MoWV₈ in P4/m, #83, superlattice with 1/1 periodicity by MS2 (remark: doubtful: it includes the strain energy of another functional's geometry) => ΔH_f -0.05 eV/atom
YAuO₂ in P6₃/mmc, #194 by MACE-MPA-0 (machine-learned potential) => ΔH_f -2.36 eV/atom
Ag₂AuSn in P3m1, #156 by WC => calculated band-gap energy 0.00 eV
Cs₂Pb₂AsP in R3m, #160, superlattice with 1/1 periodicity by TASK => hole effective mass (harmonic mean over directions) 0.683 m0
NbVC₂ in Pmmn, #59, superlattice with 4/4 periodicity by HSE06 => average volume per atom 9.9 Å³ per atom
CdHgTe₂ in P3m1, #156, superlattice with 3/3 periodicity by r²SCAN => average volume per atom 35.5 Å³ per atom
B₂AsP in P4̄m2, #115, superlattice with 3/3 periodicity by LDA => strong optical absorption onset E_onset at 10 μm⁻¹ 3.389 eV, optical reflectivity at a wavelength of 589 nm 29.43 %, index of refraction at 589 nm 3.371, imaginary part of the refractive index at 589 nm 0.006, index of refraction at 193 nm 2.382, imaginary part of the refractive index at 193 nm 3.666
Ir₃NiAu in P2/c, #13, superlattice with 2/2 periodicity by PET-OMat-S (machine-learned potential) => isotropic shear modulus μ (Hill approximation) 105.7 GPa, Young's modulus (Voigt–Reuss–Hill average) 277.3 GPa, VRH Poisson's ratio 0.311, longitudinal wave velocity of the polycrystalline aggregate 4.500 km s⁻¹, S-wave velocity of the polycrystalline material 2.355 km s⁻¹, elastic Debye temperature θ_D 321.6 K
Ag₄InBi in F4̄3m, #216 by r²SCAN => ρ 9.995 g cm⁻³, mean nearest-neighbour (NN) spacing 2.967 Å, cell parameter a 7.947 Å, average distance from In to its 16 nearest neighbors 3.331 Å
CsKBa2Sb2 in P-3m1, 1 + 1 superlattice by HSEsol => calculated band-gap energy 0.75 eV
HfTiAs in Cmm2, #35, superlattice with 2/2 periodicity by r²SCAN => density of states within about 0.4 eV of the Fermi energy 0.626 states/eV per atom
ZnSiSbAs in Pc, #7, superlattice with 2/2 periodicity by HSE06 => ρ 4.929 g cm⁻³, mean nearest-neighbour (NN) spacing 2.444 Å, cell parameter a 7.043 Å, lattice constant b 8.292 Å, c-axis length 7.040 Å, β (conventional cell) 108.0 deg